Computed values

Crystal, Symmetry, Case, Method, Remark, Electron work function [eV]
Ni5Ge, -, "(100) surface slab, thickness ≈ 11 Å", DFT (LDA), doubtful, 4.5
ZrTeHI, -, "antimony replacing tellurium in a sheet, 1-in-9 replacement", DFT-r2SCAN, doubtful, 4.2
BaPdAg2In4, "R-3m, no. 166", "(10-10)-oriented surface, 5.4 Å slab", optPBE-vdW, -, 3.7
Ag2CuIn4, "C2/m, no. 12", "(001)-oriented surface, 5.4 Å slab", DFT-r2SCAN, -, 4.2